| compound | space group | system | functional | result | experimental value |
|---|---|---|---|---|---|
| C18H8N4O2 | C2/m, monoclinic | under an applied pressure of 2 GPa | DSH | computed Eg (direct) 3.326 eV | - |
| Ga2SbBi | P-4m2 | - | LC-ωPBE | computed Eg (direct) 4.224 eV | - |
| stannite-type Cu2HgSnSe4 | - | under biaxial strain of -2% in the (001) plane | DFT-HSE06 | computed Eg (direct) 0.325 eV | unstrained Cu2HgSnSe4 (tetragonal, I-42m): band gap = 0.17 eV |
| K2PdHg2Cl8 | C2/m, monoclinic | under biaxial strain of -1.5% in the (100) plane | DFT-PBEsol | computed Eg (direct) 1.695 eV | - |
| CsCoC4O4 | I-4, tetragonal | -1.5% biaxial strain parallel to (001), zero out-of-plane strain | DFT-HSE06 | computed Eg (direct) 5.194 eV | - |
| C10H14O4Pt | P-1 | at 2 GPa | HISS | computed Eg (direct) 4.011 eV | - |
| C11H15AgCl2N2O2 | P1, triclinic | - | GW (G₀W₀@r2SCAN) | computed Eg (direct) 2.781 eV | - |
| Ag2GeTe3 | Cmc2_1, orthorhombic | - | DFT-HSE06 | computed Eg (direct) 0.748 eV | - |
| B2AsBi | R3m, rhombohedral | +2% [11-20] uniaxial strain | M08-HX | computed Eg (direct) 2.695 eV | - |
| Hf3PtS2Se6 | P2/m | -1% uniaxial strain along [010] | r2SCAN50 | computed Eg (direct) 3.113 eV | - |
| NaTaF6 (sodium hexafluorotantalate) | Fm-3m, cubic | under biaxial strain of +1% in the (111) plane | DD-r2SCANH | computed Eg (direct) 13.07 eV | - |
| Mg2HgZnS4 | I-42m, tetragonal | shear strain of +2.25% between the [100] and [001] directions | DFT-HSE06 | computed Eg (direct) 2.779 eV; hole effective mass (harmonic mean over directions) 0.504 mₑ; E_strained − E_unstrained 1.164 meV per atom; shearing stress (τ) 0.731 GPa | - |